Crystal, Case, Functional, Remark, pre-reaction complex (PRC) formation energy from the free gas molecule and the empty glass host [eV]
amorphous WO3, "reaction W-O + H2S → W-SH + H-O of one molecule with one W-O bond, at one 1.81 Å bond picked as typical, with the attacked W bonded to 4 O, and the leaving O to 2 W at an angle of 124° to the bond", r2SCAN+rVV10, "not checked against measurements; a learned potential made the glass; its cells are open ones, with large voids; the search is unsure in glasses with a metal", -0.52
amorphous GeSe2, "reaction Ge-Se + H2O → Ge-OH + H-Se of one molecule with one Ge-Se bond, at one 2.4 Å bond picked for a low product, with the attacked Ge bonded to 4 Se, and the leaving Se to 1 Se and 1 Ge at an angle of 108° to the bond", rev-vdW-DF2 on r2SCAN+rVV10 geometries, not checked against measurements; a learned potential made the glass, -0.21
non-crystalline ZnSnO3, "reaction Zn-O + H2 → Zn-H + H-O of one molecule with one Zn-O bond, single site picked for low TS energy, d(Zn–O) = 2 Å, attacked Zn coordination 4 O, leaving O coordination 1 Zn + 2 Sn, angles to the bond at that O = 102°, 117°", r2SCAN on r2SCAN+rVV10 geometries, not checked against measurements; a learned potential made the glass; other bonds change too; the search is unsure in glasses with a metal, 0.67
amorphous SiOCN with 11% H (modelled as Si40O40N18C10H14), "reaction Si-N + H2S → Si-SH + H-N of one molecule with one Si-N bond, at one 1.81 Å bond picked as typical, with the attacked Si bonded to 2 O and 2 N, and the leaving N to 3 Si at angles of 106° and 127° to the bond", r2SCAN on r2SCAN+rVV10 geometries, not checked against measurements; the glass is a bond-switching model, -0.08